DFT results

A substitutional Cd impurity at the Sb site (Cd_Sb) (site 3 of 3) in δ-Sb2Te (1 of 24 replaced) was studied in HSE06, where its DOS within ~0.4 eV of E_F equals 0.194 states/eV per atom.
Within r2SCAN+rVV10, a substitutional Zn impurity at the Ni site (Zn_Ni) in orthorhombic Zr3Ni (Cmcm) (1 of 6 replaced) is found to have a DOS within ~0.4 eV of E_F of 1.053 states/eV per atom.
infinite-layer PrNiO2 was studied in vdW-DF2, where its DOS within ~0.4 eV of E_F equals 1.224 states/eV per atom, its spin polarization near the Fermi level equals 77.75 % and its largest local spin magnetic moment μ_spin equals 1.950 Bohr magnetons.
Within vdW-DF2, orthorhombic Hf10ZrTiSn4Ge2 (Imm2) is found to have a DOS within ~0.4 eV of E_F of 0.588 states/eV per atom and a ΔH_mix relative to Hf5ZrSn2Ge (Amm2) and Hf5TiSn2Ge (Amm2) of 2.830 meV atom⁻¹.
A substitutional Mn impurity at the Ru site (Mn_Ru) in cubic RuNi7 (Fm-3m) (1 of 4 replaced) was studied in PBEsol, where its DOS within ~0.4 eV of E_F equals 1.524 states/eV per atom, its spin polarization near the Fermi level equals -36.68 %, its total magnetic moment per cell equals 20.17 Bohr magnetons and its largest local spin magnetic moment μ_spin equals 3.143 Bohr magnetons.
Within HSE06, a substitutional Al impurity at the As site (Al_As) in hexagonal Ta4C2SbAs (P-6m2) (1 of 4 replaced) is found to have a DOS within ~0.4 eV of E_F of 0.329 states/eV per atom.
Neutral Tc on the Li site (Tc_Li) in cubic LiTcF6 (Fm-3m) (supercell size: 32 atoms) was studied in OFR2 (remark: doubtful: the average over energy may be far from the value at the Fermi level itself, and can even change the other way), where its DOS within ~0.4 eV of E_F equals 0.910 states/eV per atom.
Within optPBE-vdW, As substituting for S in CoRh2S4 (Fd-3m) (12.5% As) is found to have a DOS within ~0.4 eV of E_F of 0.561 states/eV per atom.
Within r2SCAN, ScGe (P21/m) is found to have a DOS within ~0.4 eV of E_F of 0.473 states/eV per atom, a shear modulus (VRH average) of 64.04 GPa, a Hill Young's modulus E_H of 157.5 GPa, a Voigt-Reuss-Hill Poisson ratio ν_VRH of 0.230, an isotropic aggregate V_P of 5.970 km s⁻¹ and a transverse wave speed c_T in a polycrystalline solid of 3.536 km s⁻¹.
Within HSE06, EuBi2O4Cl (P4/mmm) is found to have a DOS within ~0.4 eV of E_F of 0.000 states/eV per atom and a largest local spin magnetic moment μ_spin of 5.988 Bohr magnetons.
A neutral Pt vacancy (V_Pt) (site 1 of 2) in monoclinic Ba2Pt6SnGe (C2/m) (supercell size: 30 atoms) was studied in r2SCAN, where its DOS within ~0.4 eV of E_F equals 0.352 states/eV per atom.
orthorhombic RuBiPb (Fdd2) was studied in HSE06, where its DOS within ~0.4 eV of E_F equals 0.464 states/eV per atom.
A substitutional Nb impurity at the Ta site (Nb_Ta) in 2H-TaSe2 (P6_3/mmc) (1 of 8 replaced) was studied in r2SCAN (remark: doubtful: the cells may differ in a second way, such as a distortion that only some of them made, so their differences needn't come from the stated change), where its DOS within ~0.4 eV of E_F equals 0.568 states/eV per atom.
Zr2SeTe3 (P-3m1) was studied in r2SCAN+SOC, where its DOS within ~0.4 eV of E_F equals 0.227 states/eV per atom.
triclinic InCuGa2O4 (P-1) was studied in r2SCAN+rVV10, where its DOS within ~0.4 eV of E_F equals 0.100 states/eV per atom.
Within PBEsol, a neutral Nb vacancy (site 1 of 3) in NbVC (P3m1) (36-atom cell) is found to have a DOS within ~0.4 eV of E_F of 0.666 states/eV per atom.
monoclinic Pt2Ni3 (Pm) was studied in PBEsol, where its DOS within ~0.4 eV of E_F equals 1.482 states/eV per atom, its spin polarization near the Fermi level equals -48.07 % and its largest local spin magnetic moment μ_spin equals 0.783 Bohr magnetons.
Within SCAN+rVV10, Fe4Pt3Ni (P4/mmm) is found to have a DOS within ~0.4 eV of E_F of 0.670 states/eV per atom, a spin polarization near the Fermi level of -57.98 % and a largest local spin magnetic moment μ_spin of 3.244 Bohr magnetons.
Within LDA, cubic Fe5Ge3 (Im-3m) is found to have a DOS within ~0.4 eV of E_F of 0.849 states/eV per atom, a spin polarization near the Fermi level of 13.31 % and a largest local spin magnetic moment μ_spin of 2.492 Bohr magnetons. Measurements on Fe5Ge3 (B8_2, P63/mmc) find an ordered moment of 1.9 μB (for Fe, 0 K, 2d site).
Within HISS, a neutral Pt-on-Nb antisite in Ta3Nb3Pt2 (R32) (32-atom cell) is found to have a DOS within ~0.4 eV of E_F of 0.640 states/eV per atom.
A substitutional Ge impurity at the C site (Ge_C) (site 3 of 5) in rhombohedral W2TiSi2C5 (R3m) (1 of 20 replaced) was studied in SOGGA11, where its DOS within ~0.4 eV of E_F equals 0.388 states/eV per atom.
Neutral Pd on the Zr site (Pd_Zr) in tetragonal Zr2PdSi2 (P4/mbm) (supercell size: 40 atoms) was studied in optB88-vdW (remark: doubtful: the average over energy may be far from the value at the Fermi level itself, and can even change the other way), where its DOS within ~0.4 eV of E_F equals 0.456 states/eV per atom.
Within r2SCAN, Zr substituting for Hf in HfFe2Al (P4/mmm) (25% Zr) (remark: doubtful: the run may have ended in a false, metastable or unconverged electronic or spin state) is found to have a DOS within ~0.4 eV of E_F of 0.681 states/eV per atom, a spin polarization near the Fermi level of -64.24 %, a total magnetic moment per cell of 3.69 Bohr magnetons and a largest local spin magnetic moment μ_spin of 0.626 Bohr magnetons.
A neutral Zn vacancy (V_Zn) (site 2 of 3) in orthorhombic Pt2Cu3Zn3 (Pmmm) (supercell size: 32 atoms) was studied in r2SCAN+SOC, where its DOS within ~0.4 eV of E_F equals 0.264 states/eV per atom.